Calculated properties

[MS2] WMoC (P3m1), -4.5% uniaxial strain along [1-100], other dimensions held: density of states N(E) averaged over approximately E_F ± 0.2 eV = 0.467 states/eV per atom, average electron speed at the Fermi level = 6.773 10⁵ m/s